Computed values

- Ga-Zn-O in the amorphous phase (Ga:Zn at. ratio 2:1), Ga atom (bonded to 4 O; 3.17 Å from the defect) at an O vacancy with one H 3.5 Å away (charge -1; as H on metal; the missing O was bonded to 2 Ga and 1 Zn; the metals nearest to the vacant site are Ga at 1.3 Å, Ga at 1.8 Å, Zn at 2.1 Å, Ga at 3.2 Å and Ga at 3.5 Å): r2SCAN (remark: such values missed their lab check; a learned potential made the glass; metals trap two of the electrons) ⁷¹Ga quadrupole coupling constant (C_Q) 30.8 MHz, quadrupolar asymmetry 0.25
- clean Cu(110) surface, O atom (in OH; bonded to H, and to 2 Cu of the surface) of the adsorbed product of the step H2O → OH* + H* (H2O dissociates at a bond to H), adsorbate coverage of 0.93 per nm²: RPBE ΔSCF on r2SCAN+rVV10 geometries (remark: not checked against measurements; the product may have lower forms) XPS chemical shift of O 1s vs. O bonded to 2 H in H₂O(g) (adsorbate-free surface work function added) -5.13 eV